Compound	Symmetry	Method	Electron band mass [m0]
AgZn₂GaTe₄	I4̄2m	SG4	0.07